Q: What does r²SCAN+rVV10 give for a surface O atom (bonded to 3 Zr, and to Ta of the adsorbate; 0.8 Å below the adsorbate-free surface's top heavy atom) beside the adsorbed product of the step O-H* + TaCl5 → O-TaCl4* + HCl on surface-hydroxylated m-ZrO2(-111) (4.5 OH_br/nm²) (0.75 nm⁻² coverage) (remark: the product may have lower forms)?
A: The smallest bond length d(O–Zr) is 2.17 Å, the longest O–Zr bond length is 2.58 Å and the O–Ta bond length to the adsorbate is 2.00 Å.